DFT results

With r²SCAN, we obtain for polar orthorhombic Hf₀.₅Zr₀.₅O₂ (space group Pca2₁) ((111) thin film, in-plane biaxial strain +1%, one Hf₁₆Zr₁₆O₆₄ quasirandom supercell, homogeneous ferroelectric switching with the path passing through the tetragonal polymorph) (remark: not checked against measurements) a switching barrier of 56.3 meV per formula unit and a spontaneous polarization (half the charge switched along c) of 49.3 μC/cm². With DFT-LDA, we obtain for La-doped wurtzite GaN with La on 16.7% of cation sites (biaxially strained (0%) (0001) film, single Ga₄₀La₈N₄₈ SQS, coherent polarization reversal through the layered hexagonal phase) (remark: not checked against measurements) a switching barrier of 446.8 meV per formula unit, an energy of the reversed state relative to the start, with the dopants left in place of 10.0 meV per formula unit and a spontaneous polarization (half the charge switched along c) of 122.2 μC/cm². Calculations on Yb-doped wurtzite AlN with Yb on 25% of cation sites (zero external stress, single Al₃₆Yb₁₂N₄₈ SQS cell, lowest-lying free (unconstrained) switching path found, 48-f.u. cell) with DFT-LDA (remark: not checked against measurements) yield a switching barrier of 71.3 meV per formula unit. With r2SCAN+rVV10, we obtain for wurtzite AlN doped with 50% Sc on the cation sites, with the dopants aligned in continuous columns along the c axis (unstressed, Al₂₄Sc₂₄N₄₈ simulation cell, collective (uniform) polarization switching through a layered hexagonal intermediate structure) (remark: not checked against measurements) a switching barrier of 40.7 meV per formula unit and an energy of the reversed state relative to the start, with the dopants left in place of -0.1 meV per formula unit. With r²SCAN, we obtain for wurtzite-type AlN with magnesium substituted on 4.17% and tin on 4.17% of the cation sites (zero external stress, single Al₄₄Mg₂Sn₂N₄₈ SQS cell, lowest-lying free (unconstrained) switching path found, 48-f.u. cell) (remark: not checked against measurements) a switching barrier of 83.1 meV per formula unit. With GGA-PBEsol, we obtain for polar o-HfO₂ with 3.12% of the cations replaced by Sr and 1.56% of the O sites left vacant as compensation ((111) thin film, in-plane biaxial strain -3%, one Hf₃₁SrO₆₃ quasirandom supercell, homogeneous ferroelectric switching with the path passing through the tetragonal polymorph) (remark: not checked against measurements; the tetragonal structure is no minimum here, so the path may pass by others) a switching barrier of 54.0 meV per formula unit, an energy of the reversed state relative to the start, with the dopants left in place of 42.4 meV per formula unit and a spontaneous polarization (half the charge switched along c) of 54.5 μC/cm². With HSE06 on r2SCAN+rVV10 geometries, we obtain for polar orthorhombic (Pca21) Hf0.5Zr0.5O2 with Ca on 3.12% of the cation sites and compensating vacancies on 1.56% of the O sites ((111) film at +2% biaxial strain, one quasi-random Zr16Hf15CaO63 cell, uniform polarization reversal through the tetragonal structure) (remark: not checked against measurements; the tetragonal structure is no minimum here, so the path may pass by others) a switching barrier of 32.5 meV per formula unit. Calculations on Ti-substituted Pca2₁ Hf₀.₅Zr₀.₅O₂, 3.12% of cation sites (0 GPa, one Zr₁₆Hf₁₅TiO₆₄ quasirandom supercell, spatially uniform +P to −P switching, cross-plane oxygen motion through Pbcm) with r²SCAN (remark: not checked against measurements) yield a switching barrier of 153.8 meV per formula unit, an energy of the reversed state relative to the start, with the dopants left in place of 0.2 meV per formula unit and a spontaneous polarization (half the charge switched along c) of 69.4 μC/cm². With HSE06 on r2SCAN+rVV10 geometries, we obtain for wurtzite-type GaN with calcium substituted on 8.33% and germanium on 8.33% of the cation sites (zero external stress, single Ga₄₀Ca₄Ge₄N₄₈ SQS cell, lowest-lying free (unconstrained) switching path found, 48-f.u. cell) (remark: not checked against measurements) a switching barrier of 86.3 meV per formula unit. With r²SCAN, we obtain for polar orthorhombic (Pca21) ZrO2 with La on 6.25% of the cation sites, Al on 6.25% of the cation sites and compensating vacancies on 3.12% of the O sites (stress-free, one quasi-random Zr28La2Al2O62 cell, uniform polarization reversal with the polar and spacer layers swapping roles) (remark: not checked against measurements; the polar phase is strongly distorted; includes an atom's hop to another site) a switching barrier of 30.7 meV per formula unit, an energy of the reversed state relative to the start, with the dopants left in place of 26.9 meV per formula unit and a spontaneous polarization (half the charge switched along c) of 40.4 μC/cm². With r2SCAN+rVV10, we obtain for wurtzite GaN with Mg on 4.17% of the cation sites and Nb on 2.08% of the cation sites (stress-free, one quasi-random Ga45Mg2NbN48 cell, lowest unconstrained path found for polarization reversal in 48 formula units) (remark: not checked against measurements) a switching barrier of 115.2 meV per formula unit. With GGA-PBEsol, we obtain for polar o-HfO₂ with 3.12% of the cations replaced by Ba and 1.56% of the O sites left vacant as compensation ((001) film with εxx = εyy = -2% in the film plane, one Hf₃₁BaO₆₃ SQS supercell, homogeneous reversal, former spacer layers carrying the polarization afterwards and former polar layers acting as spacers) (remark: not checked against measurements) a switching barrier of 92.1 meV per formula unit, an energy of the reversed state relative to the start, with the dopants left in place of 36.9 meV per formula unit and a spontaneous polarization (half the charge switched along c) of 55.7 μC/cm².